underdense amorphous InGaZnO₄ of density 5.53 g/cm³, Zn atom (neighbours O at 1.89, 1.93 and 2.14 Å; H at 1.67 Å; nearest metal Zn at 2.80 Å; 1.67 Å from the defect) at an O vacancy holding one H (charge -1; as H on metal; the missing O was bonded to 1 In and 2 Zn; nearest metals Zn at 1.2 Å, In at 1.9 Å, Zn at 2.1 Å, Ga at 3.1 Å and Zn at 3.7 Å)
functional: HSE06 ΔSCF on r2SCAN geometries
remark: not checked against measurements; a learned potential made the glass; metals trap two of the electrons, and in HSE06 such forms are almost never as stable as charge +1; includes a lasting rearrangement of the glass; without the cell's charged background, about 0.2 eV higher per unit of positive charge
Zn 2p XPS binding energy shift vs. the mean over Zn atoms in the defect-free film: 0.14 eV

non-crystalline Ga-Zn oxide of metal composition Ga:Zn = 1:5, Zn atom (with a share of the trapped electrons; neighbours O at 2.05, 2.07 and 2.21 Å; nearest metal Zn at 2.50 Å; 2.33 Å from the defect) at interstitial H (charge -1; as a hydroxyl; nearest metals Zn at 2.3 Å, Zn at 2.4 Å, Ga at 2.5 Å, Zn at 2.5 Å and Zn at 2.6 Å)
functional: LAK ΔSCF on r2SCAN geometries
remark: not checked against measurements; a learned potential made the glass; it may ionize in a larger cell; metals trap two of the electrons, and in HSE06 such forms are almost never as stable as charge +1; includes a lasting rearrangement of the glass; without the cell's charged background, about 0.2 eV higher per unit of positive charge
Zn 2p XPS binding energy shift vs. the mean over Zn atoms in the defect-free film: -0.08 eV

a-InGaZnO (In:Ga:Zn = 3:1:1), Zn atom (with a share of the trapped electrons; neighbours O at 1.95, 1.99 and 2.11 Å; nearest metal Ga at 2.34 Å; 3.88 Å from the defect) at interstitial H (charge -1; as a hydroxyl; nearest metals Zn at 2.3 Å, Zn at 2.4 Å, Ga at 2.5 Å, Ga at 2.6 Å and In at 2.6 Å)
functional: HSE06 ΔSCF on r2SCAN geometries
remark: not checked against measurements; a learned potential made the glass; it may ionize in a larger cell; metals trap two of the electrons, and in HSE06 such forms are almost never as stable as charge +1; without the cell's charged background, about 0.2 eV higher per unit of positive charge
Zn 2p XPS binding energy shift vs. the mean over Zn atoms in the defect-free film: -0.26 eV

amorphous HfO2 on amorphous In3GaZn2O8, Zn atom (bonded to 3 O at 1.87 to 2.06 Å and 1 N at 1.94 Å; bonded to the added N; 1.3 Å into the amorphous In3GaZn2O8 from the interface) at N on O's site with added H (charge +2; 1.6 Å into the amorphous In3GaZn2O8 from the interface) in a stack
functional: r2SCAN ΔSCF on HSE06 geometries
remark: atoms' shifts narrowly missed their lab check; one small model of the interface; includes a wider rearrangement of the stack; a lower structure may be missing
Zn 2p binding energy shift relative to the average inside the defect-free amorphous In₃GaZn₂O₈: -0.16 eV

wurtzite ZnO in P6₃mc, #186, H-Sn pair (Hᵢ–Sn_Zn), charge +1, atom: Zn with 4 O at 1.94 to 2.03 Å, 2.3 Å from the defect
functional: PBEsol ΔSCF on r2SCAN geometries
remark: such values missed their lab check, which had only other elements
ΔEB(Zn 2p) relative to the perfect crystal: 0.66 eV

a-InGaZnO (In:Ga:Zn = 2:2:1), Zn atom (neighbours O at 1.97, 2.00, 2.02 and 2.04 Å; nearest metal Ga at 3.03 Å), pristine, quenched model 5
functional: LAK ΔSCF on r2SCAN geometries
remark: not checked against measurements; a learned potential made the glass
Zn 2p XPS binding energy shift vs. the mean over Zn atoms in the defect-free film: 0.12 eV

amorphous Al2O3 on amorphous InGaZn4O7, Zn atom (bonded to 3 O at 1.84 to 1.95 Å; 1.8 Å from the defect's centre; 1.6 Å into the amorphous InGaZn4O7 from the interface) at an O vacancy with added 2 H (charge +4; 0.1 Å into the amorphous InGaZn4O7 from the interface) in a stack
functional: r2SCAN ΔSCF on HSE06 geometries
remark: atoms' shifts narrowly missed their lab check; one small model of the interface; includes a wider rearrangement of the stack; the passivant doesn't stay bonded at the defect
XPS binding-energy shift of Zn 2p from the same atom's defect-free value: 1.86 eV

a-InGaZnO (In:Ga:Zn = 2:1:1), Zn atom (with a share of the trapped electrons; neighbours O at 1.88, 2.04 and 2.25 Å; nearest metal In at 2.86 Å; 1.59 Å from the defect) at an O vacancy (charge 0; the missing O was bonded to 2 In and 2 Zn; nearest metals Zn at 1.6 Å, In at 1.9 Å, In at 2.2 Å, Zn at 2.4 Å and In at 3.5 Å)
functional: HSE06 ΔSCF on r2SCAN geometries
remark: not checked against measurements; a learned potential made the glass
Zn 2p XPS binding energy shift vs. the mean over Zn atoms in the defect-free film: 0.46 eV

a-InGaZnO (In:Ga:Zn = 10:1:1), Zn atom (neighbours O at 1.91, 1.92, 2.01 and 2.04 Å; nearest metal In at 3.06 Å), pristine, quenched model 4
functional: r2SCAN ΔSCF
remark: not checked against measurements; a learned potential made the glass
Zn 2p XPS binding energy shift vs. the mean over Zn atoms in the defect-free film: -0.03 eV

amorphous In-Ga-Zn oxide (In:Ga:Zn = 2:1:2), Zn atom (neighbours O at 1.97, 2.01, 2.03 and 2.10 Å; H at 1.83 Å; nearest metal Zn at 2.85 Å; 1.83 Å from the defect) at interstitial H (charge -1; as H on metal; nearest metals Zn at 1.8 Å, In at 1.9 Å, Zn at 2.4 Å, In at 3.3 Å and Zn at 3.4 Å)
functional: LAK ΔSCF on r2SCAN geometries
remark: not checked against measurements; a learned potential made the glass; usually not the lowest form at this charge; without the cell's charged background, about 0.2 eV higher per unit of positive charge
Zn 2p XPS binding energy shift vs. the mean over Zn atoms in the defect-free film: -0.75 eV

amorphous In-Ga-Zn oxide (In:Ga:Zn = 1:1:4), Zn atom (with a share of the trapped electrons; neighbours O at 1.95, 2.00 and 2.06 Å; nearest metal In at 2.68 Å; 2.48 Å from the defect) at interstitial H (charge -1; as a hydroxyl; nearest metals Ga at 2.4 Å, Zn at 2.5 Å, Zn at 2.6 Å, Ga at 2.8 Å and Ga at 3.0 Å)
functional: HSE06 ΔSCF on r2SCAN geometries
remark: not checked against measurements; a learned potential made the glass; it may ionize in a larger cell; metals trap two of the electrons, and in HSE06 such forms are almost never as stable as charge +1; without the cell's charged background, about 0.2 eV higher per unit of positive charge
Zn 2p XPS binding energy shift vs. the mean over Zn atoms in the defect-free film: 0.25 eV

amorphous Al2O3 on amorphous InGaZnO4, Zn atom (bonded to 4 O at 1.92 to 2.06 Å; 6.7 Å into the amorphous InGaZnO4 from the interface) in a stack
functional: r2SCAN ΔSCF on HSE06 geometries
remark: atoms' shifts narrowly missed their lab check; one small model of the interface
Zn 2p XPS peak shift towards higher binding energy from the average position inside the amorphous InGaZnO₄: -0.04 eV

amorphous In-Ga-Zn oxide (In:Ga:Zn = 4:2:3), Zn atom (neighbours O at 1.93, 2.00, 2.02, 2.07 and 2.48 Å; nearest metal Zn at 2.98 Å), defect-free, quenched sample 5
functional: HSE06 ΔSCF on r2SCAN geometries
remark: not checked against measurements; a learned potential made the glass
Zn 2p XPS binding energy shift vs. the mean over Zn atoms in the defect-free film: -0.11 eV

non-crystalline Ga-Zn oxide of metal composition Ga:Zn = 1:1, Zn atom (with a share of the trapped electrons; neighbours O at 1.94, 2.08 and 2.14 Å; nearest metal Zn at 2.49 Å; 3.65 Å from the defect) at interstitial H (charge -1; as a hydroxyl; nearest metals Zn at 2.5 Å, Ga at 2.6 Å, Zn at 2.6 Å, Zn at 2.6 Å and Zn at 2.6 Å)
functional: r2SCAN ΔSCF
remark: not checked against measurements; a learned potential made the glass; it may ionize in a larger cell; metals trap two of the electrons, and in HSE06 such forms are almost never as stable as charge +1; includes a lasting rearrangement of the glass; without the cell's charged background, about 0.2 eV higher per unit of positive charge
Zn 2p XPS binding energy shift vs. the mean over Zn atoms in the defect-free film: -0.70 eV

a-InGaZnO (In:Ga:Zn = 4:1:1), nearest metal to an H on metal at interstitial H (charge -1)
functional: LAK ΔSCF on r2SCAN geometries
remark: not checked against measurements; a learned potential made the glass; without the cell's charged background, about 0.2 eV higher per unit of positive charge; some sites include a lasting rearrangement of the glass; most sites probably have a lower form
ΔEB(Zn 2p) relative to the Zn average in the defect-free film (mean of 5 sites where the atom is Zn): -0.01 eV
lowest shift in Zn 2p core-electron binding energy (ΔCEBE) among 5 zinc sites, measured from the zinc mean in the defect-free film: -0.15 eV
Zn 2p BE shift vs. the defect-free film's Zn mean (highest of 5 sites occupied by Zn): 0.09 eV

a-HfO₂ on a-InGa₃Zn₂O₈, Zn atom (bonded to 1 F at 1.96 Å and 3 O at 2.02 to 2.04 Å; bonded to the added F; 2.3 Å into the amorphous InGa3Zn2O8 from the interface) at an O vacancy with added F (charge +1; 0.8 Å into the amorphous InGa3Zn2O8 from the interface) in a stack
functional: HSE06 ΔSCF
remark: atoms' shifts narrowly missed their lab check; one small model of the interface; includes a wider rearrangement of the stack
XPS binding-energy shift of Zn 2p from the same atom's defect-free value: 0.74 eV

a-InGaZnO (In:Ga:Zn = 5:1:3), Zn atom (neighbours O at 1.96, 2.09, 2.22 and 2.29 Å; H at 1.68 Å; nearest metal Zn at 2.70 Å; 1.68 Å from the defect) at interstitial H (charge -1; as H on metal; nearest metals Zn at 1.7 Å, Zn at 1.8 Å, Zn at 1.9 Å, In at 3.3 Å and In at 3.3 Å)
functional: r2SCAN ΔSCF
remark: not checked against measurements; a learned potential made the glass; usually not the lowest form at this charge; without the cell's charged background, about 0.2 eV higher per unit of positive charge
Zn 2p XPS binding energy shift vs. the mean over Zn atoms in the defect-free film: 0.14 eV

non-crystalline In-Zn oxide of metal composition In:Zn = 1:5, Zn atom (neighbours O at 1.97, 1.97, 1.99 and 2.02 Å; nearest metal Zn at 2.89 Å; 3.48 Å from the defect) at an O vacancy (charge +2; the missing O was bonded to 4 Zn; nearest metals Zn at 1.9 Å, Zn at 2.0 Å, Zn at 2.1 Å, Zn at 2.5 Å and Zn at 2.9 Å)
functional: HSE06 ΔSCF on r2SCAN geometries
remark: not checked against measurements; a learned potential made the glass; without the cell's charged background, about 0.2 eV higher per unit of positive charge
Zn 2p XPS binding energy shift vs. the mean over Zn atoms in the defect-free film: -0.07 eV

diamond cubic Si in Fd-3m, interstitial Zn, charge 0, atom: Zn with 10 Si at 2.45 to 2.77 Å, part of the defect
functional: r2SCAN ΔSCF
remark: such values missed their lab check, which had only other elements; one k-point can split like atoms by about 0.3 eV
Zn 2p binding energy minus that of zinc substituting for silicon in charge state -2: 1.73 eV
initial-state contribution to the Zn 2p core-level shift relative to substitutional Zn on the Si site in charge state -2: 1.58 eV
final-state component of the Zn 2p CLS (vs. Zn_Si with q = -2): 0.15 eV

a-InGaZnO (In:Ga:Zn = 1:1:2), Zn atom (neighbours O at 1.89, 1.92 and 1.94 Å; H at 1.75 Å; nearest metal Ga at 2.92 Å; 1.75 Å from the defect) at an O vacancy holding one H (charge +1; as H on metal; the missing O was bonded to 2 In and 2 Zn; nearest metals Zn at 1.9 Å, In at 2.1 Å, In at 2.5 Å, Zn at 3.0 Å and Ga at 3.4 Å)
functional: HSE06 ΔSCF on r2SCAN geometries
remark: not checked against measurements; a learned potential made the glass; without the cell's charged background, about 0.2 eV higher per unit of positive charge
Zn 2p XPS binding energy shift vs. the mean over Zn atoms in the defect-free film: -0.30 eV

non-crystalline In-Zn oxide of metal composition In:Zn = 1:1, Zn atom (neighbours O at 1.96, 1.97, 1.97 and 1.98 Å; nearest metal In at 2.94 Å; 2.2 Å from the defect) at an O vacancy (charge +2; the missing O was bonded to 2 In and 1 Zn; nearest metals In at 2.1 Å, Zn at 2.2 Å, In at 2.3 Å, Zn at 2.9 Å and In at 2.9 Å)
functional: HSE06 ΔSCF on r2SCAN geometries
remark: not checked against measurements; a learned potential made the glass; without the cell's charged background, about 0.2 eV higher per unit of positive charge
Zn 2p XPS binding energy shift vs. the mean over Zn atoms in the defect-free film: 0.22 eV

amorphous In-Ga-Zn oxide (In:Ga:Zn = 5:1:6), Zn atom (with a share of the trapped electrons; neighbours O at 1.97, 2.04 and 2.05 Å; nearest metal In at 2.73 Å; 5.01 Å from the defect) at interstitial H (charge -1; as a hydroxyl; nearest metals Zn at 2.3 Å, In at 2.6 Å, In at 2.8 Å, Zn at 2.9 Å and In at 2.9 Å)
functional: r2SCAN ΔSCF
remark: not checked against measurements; a learned potential made the glass; it may ionize in a larger cell; metals trap two of the electrons, and in HSE06 such forms are almost never as stable as charge +1; without the cell's charged background, about 0.2 eV higher per unit of positive charge
Zn 2p XPS binding energy shift vs. the mean over Zn atoms in the defect-free film: -0.28 eV

a-InGaZnO (In:Ga:Zn = 1:3:2), Zn atom (neighbours O at 1.90, 1.90 and 1.96 Å; nearest metal Zn at 2.74 Å; 2.41 Å from the defect) at an O vacancy (charge +2; the missing O was bonded to 1 In, 1 Ga and 1 Zn; nearest metals Zn at 2.4 Å, In at 2.9 Å, Ga at 3.2 Å, Ga at 3.3 Å and Ga at 3.4 Å)
functional: LAK ΔSCF on r2SCAN geometries
remark: not checked against measurements; a learned potential made the glass; without the cell's charged background, about 0.2 eV higher per unit of positive charge
Zn 2p XPS binding energy shift vs. the mean over Zn atoms in the defect-free film: 0.85 eV

a-InGaZnO (In:Ga:Zn = 2:1:3), Zn atom (neighbours O at 1.88, 1.91, 1.94 and 2.12 Å; nearest metal Ga at 2.88 Å; 2.39 Å from the defect) at interstitial H (charge +1; as a hydroxyl; nearest metals Zn at 2.4 Å, Zn at 2.4 Å, In at 2.7 Å, In at 2.8 Å and In at 2.8 Å)
functional: r2SCAN ΔSCF
remark: not checked against measurements; a learned potential made the glass; without the cell's charged background, about 0.2 eV higher per unit of positive charge
Zn 2p XPS binding energy shift vs. the mean over Zn atoms in the defect-free film: 0.12 eV

amorphous In-Ga-Zn oxide (In:Ga:Zn = 3:1:2), Zn atom (neighbours O at 1.95, 1.98, 1.99 and 2.48 Å; H at 1.77 Å; nearest metal Zn at 2.89 Å; 1.77 Å from the defect) at interstitial H (charge -1; as H on metal; nearest metals Zn at 1.8 Å, In at 1.9 Å, Zn at 2.5 Å, In at 2.7 Å and Ga at 3.3 Å)
functional: r2SCAN ΔSCF
remark: not checked against measurements; a learned potential made the glass; usually not the lowest form at this charge; includes a lasting rearrangement of the glass; without the cell's charged background, about 0.2 eV higher per unit of positive charge
Zn 2p XPS binding energy shift vs. the mean over Zn atoms in the defect-free film: 0.06 eV

a-HfO₂ on a-InGaZnO₄, Zn atom (bonded to 5 O at 1.96 to 2.27 Å; 2.7 Å from the defect's centre; 0.3 Å into the amorphous InGaZnO4 from the interface) at an O vacancy with added H (charge +3; 0.2 Å into the amorphous InGaZnO4 from the interface) in a stack
functional: HSE06 ΔSCF
remark: atoms' shifts narrowly missed their lab check; one small model of the interface; includes a wider rearrangement of the stack; atoms move off their sites; the passivant doesn't stay bonded at the defect
Zn 2p binding energy shift relative to the average inside the defect-free amorphous InGaZnO₄: -0.22 eV

a-InGaZnO (In:Ga:Zn = 1:3:6), Zn atom (neighbours O at 1.92, 1.96, 2.00 and 2.27 Å; nearest metal Zn at 2.83 Å), pristine, quenched model 1
functional: r2SCAN ΔSCF
remark: not checked against measurements; a learned potential made the glass
Zn 2p XPS binding energy shift vs. the mean over Zn atoms in the defect-free film: 0.60 eV

non-crystalline In-Zn oxide of metal composition In:Zn = 2:1, Zn atom (neighbours O at 1.85, 1.92, 2.01 and 2.48 Å; nearest metal Zn at 2.98 Å; 1.92 Å from the defect) at an O vacancy (charge +2; the missing O was bonded to 3 In and 1 Zn; nearest metals Zn at 1.9 Å, In at 2.3 Å, In at 2.6 Å, In at 2.7 Å and In at 3.2 Å)
functional: LAK ΔSCF on r2SCAN geometries
remark: not checked against measurements; a learned potential made the glass; without the cell's charged background, about 0.2 eV higher per unit of positive charge
Zn 2p XPS binding energy shift vs. the mean over Zn atoms in the defect-free film: 0.59 eV